Computed values

compound	symmetry	functional	result
monoclinic C$_{4}$H$_{5}$F$_{2}$NO$_{2}$	P2$_{1}$/c	r²SCAN+rVV10	conduction-band density-of-states effective mass 4.0 m0; 300 K effective density of conduction-band states N$_{C}$ 2e+20 cm⁻³; energy of the next conduction band above the lowest one 0.00 eV; hole effective mass 11 m0; valence-band density-of-states effective mass 11 m0; 300 K effective density of valence-band states N$_{V}$ 9.7e+20 cm⁻³
Co2Ni4Pt3	C2/m	r²SCAN	PDOS(E$_{F}$) of cobalt 3d orbitals per eV per atom of Co 0.99; PDOS(E$_{F}$) of nickel 3d orbitals per eV per atom of Ni 0.80; PDOS(E$_{F}$) of platinum 5d orbitals per eV per atom of Pt 0.41
monoclinic Bi$_{2}$PdZrO$_{6}$	C2	r²SCAN	calculated bandgap 1.42 eV
triclinic ZnCl$_{2}$·3H$_{2}$O	P$\bar{1}$	HSE06	calculated bandgap 5.94 eV